Simulation summary

- Pb2K2Ge2O7 in P-3, no. 147: r2SCAN mean electron effective mass 0.59 electron masses